First-principles data

InBPAs (P3m1, no. 156) / PBEsol / cell volume per atom 19.1 Å^3/atom